Simulation summary

crystal  case  method  remark  result
La/Ta co-substituted Pca2₁ ZrO2 (La on 6.25% of cation sites, Ta on 6.25% of cation sites)  one Zr28La2Ta2O64 quasi-random supercell as a single-domain (001) film, equibiaxial strain of -2%, Voigt axes set with 1 on the long axis and 3 on the polarization vector counted from the fluorite structure  r2SCAN meta-GGA  not checked against measurements  piezoelectric strain coefficient d33,f of a clamped thin film, normal to the film plane -2.67 pm/V
AlN (wurtzite), Ca content 8.33% and Si content 8.33% of cation sites  film orientation (0001), -3% biaxial strain, single quasi-random Al40Ca4Si4N48 supercell, mono-domain  DFT (PBEsol)  the same calculation in r2SCAN+rVV10 missed its lab check  piezoelectric strain coefficient d33,f of a clamped thin film, normal to the film plane 2.66 pm/V
Pca21-phase HfO2 doped with 6.25% Al and 3.12% Ti (cation-site basis) and containing 1.56% compensating O vacancies (O-site basis)  at zero stress, single quasirandom Hf29Al2TiO63 supercell without domain walls, tensor axes: 1 long axis, 3 along P (P = 0 in fluorite)  r2SCAN+rVV10  not checked against measurements  piezoelectric strain coefficient d33,f of a laterally clamped film, along c -3.95 pm/V
In-doped wurtzite GaN with In on 33.3% of cation sites  film orientation (0001), -2% biaxial strain, single quasi-random Ga32In16N48 supercell, mono-domain  r2SCAN meta-GGA  the same calculation in r2SCAN+rVV10 missed its lab check  piezoelectric strain coefficient d33,f of a clamped thin film, normal to the film plane 1.82 pm/V
HfO2 (polar orthorhombic Pca2₁) doped with Sc on 12.5% of the cation sublattice and charge-balanced by vacancies on 3.12% of O sites  one Hf28Sc4O62 quasi-random supercell as a single-domain (111) film, equibiaxial strain of -2%, Voigt axes set with 1 on the long axis and 3 on the polarization vector counted from the fluorite structure  r2SCAN meta-GGA  not checked against measurements  piezoelectric strain coefficient d33,f of a clamped thin film, normal to the film plane -3.71 pm/V
wurtzite GaN with Gd on 16.7% of the cation sites  (0001) film at -1% biaxial strain, one quasi-random Ga40Gd8N48 cell, single domain  DFT-LDA  the same calculation in r2SCAN+rVV10 missed its lab check  piezoelectric strain coefficient d33,f of a clamped thin film, normal to the film plane 3.39 pm/V
Zr-substituted wurtzite AlN (cation-site fraction 6.25%) with compensating cation vacancies (cation-site fraction 2.08%)  film orientation (0001), -3% biaxial strain, single quasi-random Al44Zr3N48 supercell, mono-domain  DFT (PBEsol)  the same calculation in r2SCAN+rVV10 missed its lab check  piezoelectric strain coefficient d33,f of a clamped thin film, normal to the film plane 6.08 pm/V
GaN (wurtzite), Zn content 8.33% and Zr content 8.33% of cation sites  film orientation (0001), 0% biaxial strain, single quasi-random Ga40Zn4Zr4N48 supercell, mono-domain  DFT-LDA  the same calculation in r2SCAN+rVV10 missed its lab check  piezoelectric strain coefficient d33,f of a clamped thin film, normal to the film plane 3.76 pm/V
polar Pca2₁ orthorhombic HfO2  (001)-oriented film, ε = +2% (biaxial), monodomain, x1 along the long cell axis, x3 along P referenced to fluorite  DFT (PBEsol)  not checked against measurements  piezoelectric strain coefficient d33,f of a clamped thin film, normal to the film plane -5.57 pm/V
HfO2:Ti (Pca2₁, Ti on 18.8% of cation sites)  at zero stress, single quasirandom Hf26Ti6O64 supercell without domain walls, tensor axes: 1 long axis, 3 along P (P = 0 in fluorite)  r2SCAN+rVV10  not checked against measurements; functionals disagree widely  piezoelectric strain coefficient d33,f of a laterally clamped film, along c -5.53 pm/V
wurtzite AlN with Hf on 6.25% of the cation sites and compensating vacancies on 2.08% of the cation sites  (0001) film at 0% biaxial strain, one quasi-random Al44Hf3N48 cell, single domain  DFT-LDA  the same calculation in r2SCAN+rVV10 missed its lab check  piezoelectric strain coefficient d33,f of a clamped thin film, normal to the film plane 6.03 pm/V
Hf0.5Zr0.5O2:Sn (Pca2₁, Sn on 6.25% of cation sites)  one Hf15Zr15Sn2O64 quasi-random supercell as a single-domain (111) film, equibiaxial strain of 0%, Voigt axes set with 1 on the long axis and 3 on the polarization vector counted from the fluorite structure  DFT-LDA  not checked against measurements  piezoelectric strain coefficient d33,f of a clamped thin film, normal to the film plane -1.93 pm/V
polar orthorhombic (Pca21) ZrO2 with Er on 6.25% of the cation sites and compensating vacancies on 1.56% of the O sites  (111) film at 0% biaxial strain, one quasi-random Zr30Er2O63 cell, single domain, axis 1 the long one and 3 along the polarization as counted from fluorite  r2SCAN+rVV10  not checked against measurements  piezoelectric strain coefficient d33,f of a clamped thin film, normal to the film plane -1.78 pm/V
polar orthorhombic (Pca21) HfO2 with uncompensated vacancies on 3.12% of the O sites  (001) film at -2% biaxial strain, Hf32O62 cell, single domain, axis 1 the long one and 3 along the polarization as counted from fluorite  DFT-LDA  not checked against measurements  piezoelectric strain coefficient d33,f of a clamped thin film, normal to the film plane -3.09 pm/V
wurtzite Al0.67Sc0.33N with B on 8.33% of the cation sites  (0001) film at 0% biaxial strain, one quasi-random Al28Sc16B4N48 cell, single domain  r2SCAN+rVV10  this method missed its lab check  piezoelectric strain coefficient d33,f of a clamped thin film, normal to the film plane 10.96 pm/V
Hf0.5Zr0.5O2 (polar orthorhombic Pca2₁) doped with Sr on 6.25% of the cation sublattice and charge-balanced by vacancies on 3.12% of O sites  one Hf15Zr15Sr2O62 quasi-random supercell as a single-domain (111) film, equibiaxial strain of 0%, Voigt axes set with 1 on the long axis and 3 on the polarization vector counted from the fluorite structure  DFT-LDA  not checked against measurements  piezoelectric strain coefficient d33,f of a clamped thin film, normal to the film plane -2.78 pm/V